Computed values

IrPd5Si3 (I-4m2) was studied in HSE06, where its C$_{33}$ equals 329.9 GPa, its C$_{44}$ equals 48.79 GPa, its Hill-averaged Poisson ratio equals 0.343, its polycrystalline longitudinal sound velocity equals 5.303 km/s, its transverse wave speed c$_T$ in a polycrystalline solid equals 2.591 km/s and its Θ$_D$ (elastic) equals 351.1 K. MgTlSbBr$_6$ (P312, No. 149) (under an applied pressure of 1 GPa) was studied in PBEsol, where its calculated band gap equals 2.38 eV. Within HSE06, Ag$_6$La$_2$Ca (P6/mmm, No. 191) (under uniaxial strain of -2.4% in the [11$\bar{2}$0] direction) is found to have an average DOS within approximately ±0.2 eV of the Fermi level of 0.591 states/eV per atom, an energy relative to the unstrained structure of 0.945 meV atom⁻¹ and a longitudinal stress in uniaxial tension (+) or compression (−) of -0.733 GPa. Within rigid-ion Morse (force field), TiSi$_2$O$_6$ (C2, No. 5) (under uniaxial strain of +3.6% in the [010] direction) is found to have a volume of 14.9 Å³/atom. MnTlCsCl$_4$Br$_2$ (I$\bar{4}$m2, No. 119) was studied in PBEsol, where its volume equals 27.6 Å³/atom. ε-InSe was studied in rev-vdW-DF2, where its volume equals 29.9 Å³/atom. C$_{10}$H$_{12}$N$_2$ (P$\bar{1}$, No. 2) was studied in optB86b-vdW (remark: doubtful: it includes the strain energy of another functional's geometry), where its E$_{form}$ equals -0.08 eV per atom. Within HSE06+D3(BJ), C$_8$H$_8$OS$_2$ (P$\bar{1}$, No. 2) (biaxial ε$_∥$ = +1.5%, (001) plane) is found to have a CBM effective mass of 4.44 m₀. In4AlAs4Sb (Imm2) was studied in GAM, where its calculated band gap equals 0.00 eV. Within HSE06, InCuMg$_2$S$_4$ (I$\bar{4}$2m, No. 121) is found to have a CBM effective mass of 0.23 m₀. As measured, unstrained V2AlC (MAX phase, P63/mmc) has a band gap of 0 eV (a metal, no gap). V2AlC (P63/mmc) (on the lattice of Ta2AlC) was studied in PBEsol, where its calculated band gap equals 0.00 eV. Within PBEsol, Al$_2$GaSc$_3$N$_6$ (Cm, No. 8) (under uniaxial strain of +0.8% in the [001] direction) is found to have a calculated E$_g$^dir of 2.627 eV.